solid Zr(C9H19O4Si2)2(OSiMe3)2 (C9H19O4Si2 has SMILES C[Si](C)(C)OC(=O)C=C([O-])O[Si](C)(C)C), crystalline molecular solid, C2/c symmetry, primitive-cell Z = 2; r2SCAN+rVV10//rev-vdW-DF2 (remark: the same calculation in rev-vdW-DF2 missed its lab check on differences between like compounds; the volume may be wrong, to judge by measurements); electronic energy change on sublimation (no vibrational terms): 161.5 kJ/mol; Δ_subH at 298 K: 156.8 kJ/mol
AsCl3(s), molecular crystal, P212121, Z = 4 (primitive cell); PBE0-D4//rev-vdW-DF2 (remark: the same calculation in rev-vdW-DF2 missed its lab check on differences between like compounds); electronic energy change on sublimation (no vibrational terms): 59.7 kJ/mol; Δ_subH at 298 K: 54.8 kJ/mol; D4 vdW part of the vibrationless sublimation energy: 62.7 kJ/mol
solid Hf(C5H5)2(CH6B)2 (CH6B has SMILES [BH3-]C), molecular crystal, space group Pna21, 4 formula units per primitive cell, hypothetical packing copied from the Zr analogue; rev-vdW-DF2 (remark: this method missed its lab check on differences between like compounds; this functional's sublimation energies depend on the pseudopotentials); electronic energy change on sublimation (no vibrational terms): 124.1 kJ/mol; estimated sublimation enthalpy ΔH_sub at 298 K (static ΔE_sub − 2RT): 119.1 kJ/mol; rigid-molecule static sublimation energy (in-crystal molecular geometry): 129.2 kJ/mol; conformational energy change from the in-crystal to the relaxed gas-phase geometry: -5.1 kJ/mol
solid Ti(C8H16O2S)2 (C8H16O2S has SMILES CC(C)([O-])CSCC(C)(C)[O-]), crystalline molecular solid, C2/c symmetry, primitive-cell Z = 2; rev-vdW-DF2 (remark: this method missed its lab check on differences between like compounds; this functional's sublimation energies depend on the pseudopotentials); electronic energy change on sublimation (no vibrational terms): 135.5 kJ/mol; estimated sublimation enthalpy ΔH_sub at 298 K (static ΔE_sub − 2RT): 130.5 kJ/mol; rigid-molecule static sublimation energy (in-crystal molecular geometry): 138.5 kJ/mol; conformational energy change from the in-crystal to the relaxed gas-phase geometry: -3.1 kJ/mol
solid Ti(mmp)2(OtBu)2, molecular crystal, space group P212121, 4 formula units per primitive cell, hypothetical packing copied from the Hf analogue, an ordered model of a disordered crystal; rev-vdW-DF2 (remark: this method missed its lab check on differences between like compounds; this functional's sublimation energies depend on the pseudopotentials); electronic energy change on sublimation (no vibrational terms): 122.5 kJ/mol; estimated sublimation enthalpy ΔH_sub at 298 K (static ΔE_sub − 2RT): 117.5 kJ/mol; rigid-molecule static sublimation energy (in-crystal molecular geometry): 139.7 kJ/mol; conformational energy change from the in-crystal to the relaxed gas-phase geometry: -17.2 kJ/mol
the sublimation 1/4 Zn4(OtBu)4(Et)4(s) → ZnC6H14O(g), molecular crystal, space group P-1, 2 formula units per primitive cell, an ordered model of a disordered crystal; r2SCAN-D4//rev-vdW-DF2 (remark: the same calculation in rev-vdW-DF2 missed its lab check on differences between like compounds); electronic energy change on sublimation (no vibrational terms): 164.2 kJ/mol; estimated sublimation enthalpy ΔH_sub at 298 K (static ΔE_sub − 2RT): 159.2 kJ/mol
sublimation 1/2 Al2(C8H15N2)2(Me)4(s) → AlC10H21N2(g) (C8H15N2 has SMILES CC(C)(C)N=C1CCC[N-]1), crystalline molecular solid, P21/c symmetry, primitive-cell Z = 4; r2SCAN-D4//rev-vdW-DF2 (remark: the same calculation in rev-vdW-DF2 missed its lab check on differences between like compounds); electronic energy change on sublimation (no vibrational terms): 112.0 kJ/mol; estimated sublimation enthalpy ΔH_sub at 298 K (static ΔE_sub − 2RT): 107.0 kJ/mol
sublimation Ga2(C8H14BO)2(tBu)4(s) → Ga2(C8H14BO)2(tBu)4(g) (C8H14BO has SMILES [O-]B1C2CCCC1CCC2), molecular crystal, space group P1, 1 formula unit per primitive cell; PBE0-D4//rev-vdW-DF2 (remark: the same calculation in rev-vdW-DF2 missed its lab check on differences between like compounds); electronic energy change on sublimation (no vibrational terms): 147.7 kJ/mol; estimated sublimation enthalpy ΔH_sub at 298 K (static ΔE_sub − 2RT): 142.8 kJ/mol; D4 vdW part of the vibrationless sublimation energy: 182.1 kJ/mol
solid Ga(C17H32N3)(Me)2 (C17H32N3 has SMILES CCN(CC)C(=NC1CCCCC1)[N-]C1CCCCC1), molecular crystal, C2/c symmetry, primitive-cell Z = 2, hypothetical structure with the Al analogue as template; r2SCAN-D4//rev-vdW-DF2 (remark: the same calculation in rev-vdW-DF2 missed its lab check on differences between like compounds); electronic energy change on sublimation (no vibrational terms): 123.6 kJ/mol; estimated sublimation enthalpy ΔH_sub at 298 K (static ΔE_sub − 2RT): 118.6 kJ/mol; D4 vdW part of the vibrationless sublimation energy: 84.1 kJ/mol
the sublimation 1/2 Rh2(C3H3N2)2(CO)4(s) → RhC5H3N2O2(g) (C3H3N2 has SMILES c1cn[n-]c1), molecular crystal, space group Pnma, 4 formula units per primitive cell; r2SCAN-D4//rev-vdW-DF2 (remark: the same calculation in rev-vdW-DF2 missed its lab check on differences between like compounds); electronic energy change on sublimation (no vibrational terms): 176.5 kJ/mol; estimated sublimation enthalpy ΔH_sub at 298 K (static ΔE_sub − 2RT): 171.5 kJ/mol
Ti(C10H19BN)Cl3(s), crystalline molecular solid, P21/c symmetry, primitive-cell Z = 4; r2SCAN+rVV10//rev-vdW-DF2 (remark: the same calculation in rev-vdW-DF2 missed its lab check on differences between like compounds); electronic energy change on sublimation (no vibrational terms): 120.4 kJ/mol; estimated sublimation enthalpy ΔH_sub at 298 K (static ΔE_sub − 2RT): 115.4 kJ/mol
sublimation 1/2 Zn2(C7H12NS2)4(s) → ZnC14H24N2S4(g) (C7H12NS2 has SMILES CC1CCN(C(=S)[S-])CC1), molecular solid crystallizing in P-1, primitive cell containing 1 formula unit; PBE0-D4//rev-vdW-DF2 (remark: the same calculation in rev-vdW-DF2 missed its lab check on differences between like compounds); electronic energy change on sublimation (no vibrational terms): 164.0 kJ/mol; estimated sublimation enthalpy ΔH_sub at 298 K (static ΔE_sub − 2RT): 159.0 kJ/mol
the sublimation 1/2 Ga2Br6(s) → GaBr3(g), molecular crystal, space group P21/c, 2 formula units per primitive cell; PBE0-D4//rev-vdW-DF2 (remark: the same calculation in rev-vdW-DF2 missed its lab check on differences between like compounds); electronic energy change on sublimation (no vibrational terms): 107.4 kJ/mol; Δ_subH at 298 K: 102.5 kJ/mol
solid Y(iPr-guan)3, crystalline molecular solid, P-1 symmetry, primitive-cell Z = 2; r2SCAN-D4//rev-vdW-DF2 (remark: the same calculation in rev-vdW-DF2 missed its lab check on differences between like compounds); electronic energy change on sublimation (no vibrational terms): 132.1 kJ/mol; Δ_subH at 298 K: 128.7 kJ/mol; D4 vdW part of the vibrationless sublimation energy: 100.1 kJ/mol
the sublimation 1/2 Nb2Cl10(s) → NbCl5(g), molecular crystal, space group C2/m, 3 formula units per primitive cell; rev-vdW-DF2 (remark: this method missed its lab check on differences between like compounds; this functional's sublimation energies depend on the pseudopotentials); electronic energy change on sublimation (no vibrational terms): 86.3 kJ/mol; Δ_subH at 298 K: 81.5 kJ/mol
solid In(C11H24N3)3 (C11H24N3 has SMILES CCN(CC)C(=NC(C)C)[N-]C(C)C), crystalline molecular solid, C2/c symmetry, primitive-cell Z = 2; rev-vdW-DF2 (remark: this method missed its lab check on differences between like compounds; this functional's sublimation energies depend on the pseudopotentials); electronic energy change on sublimation (no vibrational terms): 163.3 kJ/mol; estimated sublimation enthalpy ΔH_sub at 298 K (static ΔE_sub − 2RT): 158.4 kJ/mol; rigid-molecule static sublimation energy (in-crystal molecular geometry): 175.3 kJ/mol; conformational energy change from the in-crystal to the relaxed gas-phase geometry: -11.9 kJ/mol
the sublimation 1/2 Cd2(S2CNEt2)4(s) → CdC10H20N2S4(g), molecular crystal, space group P21/c, 2 formula units per primitive cell; rev-vdW-DF2 (remark: this method missed its lab check on differences between like compounds; this functional's sublimation energies depend on the pseudopotentials); electronic energy change on sublimation (no vibrational terms): 168.8 kJ/mol; Δ_subH at 298 K: 165.3 kJ/mol
sublimation 1/2 Ga2(hmds)2(Me)2(NH2)2(s) → GaC7H23N2Si2(g), crystalline molecular solid, P21/c symmetry, primitive-cell Z = 2; r2SCAN-D4//rev-vdW-DF2 (remark: the same calculation in rev-vdW-DF2 missed its lab check on differences between like compounds); electronic energy change on sublimation (no vibrational terms): 169.0 kJ/mol; estimated sublimation enthalpy ΔH_sub at 298 K (static ΔE_sub − 2RT): 164.0 kJ/mol
solid Ga(PMe3)ClH2, molecular crystal, P21, Z = 2 (primitive cell); rev-vdW-DF2 (remark: this method missed its lab check on differences between like compounds; this functional's sublimation energies depend on the pseudopotentials); electronic energy change on sublimation (no vibrational terms): 93.7 kJ/mol; Δ_subH at 298 K: 88.7 kJ/mol; rigid-molecule static sublimation energy (in-crystal molecular geometry): 109.1 kJ/mol; conformational energy change from the in-crystal to the relaxed gas-phase geometry: -15.4 kJ/mol
solid Ni(C13H14) (C13H14 has SMILES c1c[cH-]c(CCCc2ccc[cH-]2)c1), molecular crystal, space group P21/c, 4 formula units per primitive cell; PBE0-D4//rev-vdW-DF2 (remark: the same calculation in rev-vdW-DF2 missed its lab check on differences between like compounds); electronic energy change on sublimation (no vibrational terms): 87.5 kJ/mol; estimated sublimation enthalpy ΔH_sub at 298 K (static ΔE_sub − 2RT): 82.5 kJ/mol; D4 vdW part of the vibrationless sublimation energy: 90.9 kJ/mol
sublimation 1/2 Zr2(NMe2)6I2(s) → ZrC6H18IN3(g), crystalline molecular solid, P-1 symmetry, primitive-cell Z = 2; r2SCAN-D4//rev-vdW-DF2 (remark: the same calculation in rev-vdW-DF2 missed its lab check on differences between like compounds); electronic energy change on sublimation (no vibrational terms): 114.2 kJ/mol; estimated sublimation enthalpy ΔH_sub at 298 K (static ΔE_sub − 2RT): 109.2 kJ/mol
bulk solid Ga(C7H13N)Cl2H (C7H13N structure in SMILES: C1CN2CCC1CC2), molecular crystal, space group Pbcm, 4 formula units per primitive cell; r2SCAN+rVV10//rev-vdW-DF2 (remark: the same calculation in rev-vdW-DF2 missed its lab check on differences between like compounds); electronic energy change on sublimation (no vibrational terms): 113.9 kJ/mol; Δ_subH at 298 K: 109.2 kJ/mol
the sublimation 1/2 Al2(NiPr2)2H4(s) → AlC6H16N(g), molecular crystal, space group C2/c, 2 formula units per primitive cell; rev-vdW-DF2 (remark: this method missed its lab check on differences between like compounds; this functional's sublimation energies depend on the pseudopotentials); electronic energy change on sublimation (no vibrational terms): 150.6 kJ/mol; Δ_subH at 298 K: 143.7 kJ/mol
solid C12H32GeN4 (SMILES CC(C)[NH][Ge]([NH]C(C)C)([NH]C(C)C)[NH]C(C)C), molecular crystal, space group C2, 1 formula unit per primitive cell, hypothetical packing copied from the Si analogue; r2SCAN+rVV10//rev-vdW-DF2 (remark: the same calculation in rev-vdW-DF2 missed its lab check on differences between like compounds); electronic energy change on sublimation (no vibrational terms): 141.8 kJ/mol; estimated sublimation enthalpy ΔH_sub at 298 K (static ΔE_sub − 2RT): 136.9 kJ/mol